Calculated properties

* unmodified AlN (101̄0) surface, ordered monolayer of the alcohol C12H26O (R-OH → RO* + H*, R = dodecyl, H* on a surface anion), molecular coverage 3.24 nm⁻², 1 per periodic cell: rev-vdW-DF2 (remark: this kind of calculation missed its lab check; such changes were mostly too negative) surface-dipole contribution to the work function change on coating (vacuum-level step, no band bending) -0.02 eV
* rock-salt MgO, Pt-on-Mg substitution, μ_tot(q = +2) = 0 μB, μ_tot(q = +1) = 1 μB: HSE (remark: the carrier changes its orbital on the way; such barriers missed their lab check, and real ones can be far lower) electron capture barrier from Marcus theory (initial charge state +2) 0.61 eV, classical hole capture barrier at charge +1 from the configuration coordinate diagram 0.18 eV, Marcus barrier for hole capture in charge state +1 0.13 eV
* hydroxylated monoclinic ZrO₂ (1̄11) facet with 4.5 μ-OH groups per nm², surface Zr atom (bonded to 6 O, and to O of the adsorbate; 1.6 Å below the adsorbate-free surface's top heavy atom) beside intact adsorbed MeCHO, adsorption density 0.75 nm⁻²: r2SCAN ΔSCF on r2SCAN+rVV10 geometries (remark: its lab check passed, but had no case like this; a bond of the surface opens; less sure for a transition metal in a compound) Zr 3d5/2 BE shift from the substrate signal -0.05 eV, initial-state Zr 3d5/2 chemical shift referenced to the substrate signal -0.15 eV, ΔBE_final(Zr 3d5/2) vs. substrate peak 0.10 eV
* reaction AlCl* → Al* + Cl* on Al/Cu-terminated η2-CuAl(001) (axes b < c < a): harmonic transition-state theory on RPBE//rev-vdW-DF2 log10 kf(200 °C) in s⁻¹ 9.2, log10 kf(300 °C) in s⁻¹ 9.8, log10 kf(400 °C) in s⁻¹ 10.2, log10 of the reverse reaction rate per site in s⁻¹ at unit coverages and 300 °C 7.8, log10 of the fraction of gas-phase collisions with the surface that lead to reaction at 300 °C 0.0
* 3C-SiC, Co-on-Si substitution, 3C polytype, charge 0, spin 1/2, about Cs symmetry, nucleus: Si with 4 C at 1.88 to 1.90 Å, 3.08 Å from the atom with the most spin, mean of 2 alike, the higher in isotropic coupling's size of 2 such: PBEsol on HSE06 geometries (remark: another electronic state than HSE06's) net unpaired spin inside the atomic Voronoi polyhedron 0.005 electrons
* Ge-Si bond breaking by H2O, with assistance from NH₃, in the water-solvated GeH₂(SiH₃)-SiH₃ cluster model of SiGe, extra explicit H2O: 3, etchant: 1 mol/L, pathway: direct, no adduct: r2SCAN-D4/SMD//B3LYP-D4 (remark: this method missed its lab check; ωB97M-V's barriers for Ge and SiGe are far above those from measured etch rates) common logarithm of the transition-state theory (TST) rate per bond per second in 1 molar etchant at 25 °C -13.8
* gaseous PtCpMe3, name: (cyclopentadienyl)trimethylplatinum: binary-encounter-Bethe (BEB) theory on G0W0 levels//ωB97X-D3(BJ) (remark: not checked against measurements) total electron-impact ionization cross section at 10 eV 0.819 Å², total electron-impact ionization cross section at 12 eV 2.36 Å², total electron-impact ionization cross section at 15 eV 5.87 Å², total electron-impact ionization cross section at 20 eV 12.5 Å², total electron-impact ionization cross section at 30 eV 21.8 Å², total electron-impact ionization cross section at 50 eV 28.9 Å²
* Al substituting for Ga near the a-Al₂O₃/a-InGaZnO₄ interface, d = 4.0 Å from interface 1 into a-InGaZnO₄, local coordination 4 × O: HISS (remark: one site in one model; shallow levels aren't counted) only stable charge state within the gap of amorphous InGaZnO₄ 0.00 e
* outward migration of nitrogen at the Rh(211) stepped surface, 7 N* per cell, areal density 9.9 nm⁻², weakest-binding N emerging from its minimum-energy site ≤ 2.15 Å deep to its minimum-energy surface site, other N* staying adsorbed: RPBE on rescaled rev-vdW-DF2 geometries (remark: not checked against measurements; a whole plane shifted sideways, so it may depend on the slab's size) overall activation energy (no ZPE) 0.71 eV
* a-In–Ga–Zn–O with cation ratio In:Ga:Zn = 1:2:1, Ga atom (bonded to 4 O; 3.06 Å from the defect) at an O vacancy holding two H (charge 0; as two H on metals; the missing O was bonded to 1 In, 1 Ga and 1 Zn; nearest metals Zn at 1.8 Å, Ga at 2.1 Å, In at 2.6 Å, Ga at 3.1 Å and Ga at 3.2 Å): HSE06 on r2SCAN geometries (remark: such values missed their lab check; a learned potential made the glass; the sign means little, as η is near 1) ⁷¹Ga C_Q 19.6 MHz
* H abstraction from one dmpd ligand, Ru(dmpd)2* → Ru(CH₃C(CH)CHC(CH₂)CH₃)(dmpd)* + H*, on CO-covered Ru(101̄5) (5.9 nm⁻²), 1.69 nm² cell, dmpd: 2,4-dimethylpentadienyl: RPBE//rev-vdW-DF2 (remark: it binds differently on the clean surface) ETS(covered) − ETS(clean), both relative to the gas phase 2.65 eV
* excess Ru atom in non-crystalline La₂O₃, averaged over the lowest-energy site in each cell: r²SCAN (remark: not checked against measurements; a learned potential made the glass; charge or spin leaves the guest in some cells) donor level (+/0) above Ev 2.70 eV
* non-crystalline In-Zn oxide of metal composition In:Zn = 2:1, O atom (bonded to 4 In at 2.10 to 2.35 Å), defect-free, melt-quenched sample 6: r²SCAN (remark: such values missed their lab check; a learned potential made the glass) ¹⁷O quadrupole coupling C_Q (eQV_zz/h) 3.17 MHz, EFG asymmetry parameter η 0.07
* non-crystalline In-Ga oxide of metal composition In:Ga = 1:5, In atom (bonded to 6 O; to 5 O without the defect; 3.22 Å from the defect) at interstitial H (charge -1; as H on metal; nearest metals Ga at 1.5 Å, Ga at 2.7 Å, Ga at 2.9 Å, In at 3.2 Å and Ga at 3.3 Å): HSE06 on r2SCAN geometries (remark: such values missed their lab check, which had only other elements; a learned potential made the glass; usually not the lowest form at this charge; includes a lasting rearrangement of the glass) nuclear quadrupole interaction constant C_Q(¹¹⁵In) -314 MHz
* clean Ge(100)-p(2×2) with buckled dimers, N atom (in C6H14N; bonded to 2 C, and to Ge of the surface) of the adsorbed product of the step SiH3(NiPr2) → SiH3* + NiPr2*, adsorption density 0.78 nm⁻²: r2SCAN+rVV10 (remark: the product may have lower forms) nitrogen–carbon bond length 1.47 Å, interatomic distance of the N-Ge bond (adsorbate to substrate) 1.85 Å, Δz above the uppermost heavy atom of the adsorbate-free surface 1.5 Å
* Si(001)–SiO₂ interface model 3, added Cl atom (bonded to 1 Si at 2.03 Å; 5.5 Å into the amorphous SiO2 from the interface) at an O dangling bond (backed by one Si) with Cl in place of the O (charge 0; 5.5 Å into the amorphous SiO2 from the interface) in a stack: PBEsol ΔSCF on HSE06 geometries (remark: atoms' shifts narrowly missed their lab check; one small model of the interface) Cl 2p3/2 BE (vs. Si VBM, calibrated to one measured peak) 199.94 eV
* cubic ordered AlSb₀.₇₅As₀.₂₅ (P4̄3m, no. 215), Pb-on-Al substitution, atomically ordered alloy: r2SCAN+rVV10 with HSE06 band edges (remark: a charge may not be stable; this method missed its lab check) lower limit of the stable charge states -1 e
* a regular Ge-Si bond near the interface of SiO2 on Ge(001), 0.2 Å into the amorphous SiO2 from interface 2, at a site bonded to 2 Ge + 1 O + 1 Si: HSE (remark: one site in one model; the defect moves or rebonds away from this site) total spin moment in charge state +2 0.00 Bohr magnetons, shortest distance across the site, Ge-Si (charge state +2) 4.30 Å
* hydroxylated monoclinic HfO2(-111), with 2.3 terminal OH and 2.3 bridging OH per nm², band of the bend of OH bonded to Hf and Mo (mixed with the Hf-O stretch of OH bonded to Hf and Mo; the lower in wavenumber of 2 such; one mode per cell) at the reacting site after the step O-MoF5* + H2O → O-MoF4(OH)* + HF (earlier: MoF6 binds at O-H and loses F as HF), 1.3 nm² cell: rev-vdW-DF2 (remark: not checked against measurements; other bonds also changed, which the equation doesn't show; the product may have lower forms; less sure, as it couples to atoms that were held) surface-normal component of the infrared intensity per cell 0.1 km/mol
* β-Si₃N₄(101̄0) surface terminated with 4.5 NH₂ and 4.5 NH per nm², band of the rock of CH3 bonded to Si (mixed with the antisymmetric Si-C stretch of CH3 bonded to Si; motion of the slab's own bonds; the 3rd highest in wavenumber of 3 such; 2 modes per cell) at the reacting site after the step N-H* + SiMe3(NMe2) → N-SiMe3* + HNMe2, 1.3 nm² surface cell: rev-vdW-DF2 (remark: not checked against measurements; the product may have lower forms; less sure, as it couples to atoms that were held) surface-normal component of the infrared intensity per cell 2.7 km/mol
* bilayer of MoSSe (S-Mo-Se from the bottom) on MoSSe (Se-Mo-S from the bottom) with its upper layer shifted 5/12 of the cell's long diagonal from AbA AbA stacking, at +4% biaxial strain, sites lettered from the bottom, anions in capitals, AbA BcB is at 1/3: r2SCAN+rVV10 (remark: not checked against measurements) total energy referenced to the AbA BcB-stacked structure 10.39 meV per unit cell, interlayer separation measured between the facing planes of atoms 3.069 Å, electrostatic potential jump from the vacuum below to the vacuum above -48.5 mV
* reaction CH3* → CH2* + H* on Ni-terminated δ-Ni2Si(100) (axes b < a < c) precovered with 7.6 CH3 per nm², supercell area of 1.05 nm²: RPBE//rev-vdW-DF2 (remark: the layer rearranges into a higher form than its reference, and a lower one may exist; the search may have missed a lower arrangement of the layer) forward activation barrier from the adsorbed reactant 0.63 eV, reverse barrier referenced to the products adsorbed separately 0.28 eV, ETS(covered) − ETS(clean), both relative to the gas phase 1.45 eV
* entrance-channel complex of the gas-phase ScBr₃ + H₂O₂ → Sc(OOH)Br₂ + HBr protolysis, singlet spin state: PBE0-D3(BJ)//ωB97X-D3(BJ) (remark: not checked against measurements) relative enthalpy at 298 K (vs. separated reactants) -113.1 kJ mol⁻¹
* gas-phase dissociative ionization e⁻ + MoCl3(NMe2) → MoCl3 + NMe2⁺ (rearranged) + 2 e⁻: PBE0-D3(BJ)//ωB97X-D3(BJ) (remark: not checked against measurements) thermochemical reaction threshold ΔE(0 K) 8.69 eV